## α-cristobalite SiO2 (101) with a trimethylsiloxy grafting density of 2.4 nm⁻² and a surface OH density of 2.4 nm⁻², surface C atom (bonded to 3 H, and to C of the adsorbate; 1.1 Å below the adsorbate-free surface's top heavy atom) beside reacted EtCOOH (turned into C4H9O2 (with CH3 from the slab, on Si)), coverage 0.61 per nm²
HSE06 ΔSCF on r2SCAN+rVV10 geometries results
remark: its lab check passed, but had no case like this; one of several forms of this termination; other products may be lower
C 1s core-level binding energy (CLBE, from the surface's pre-adsorption vacuum level, aligned to one measured peak): 289.35 eV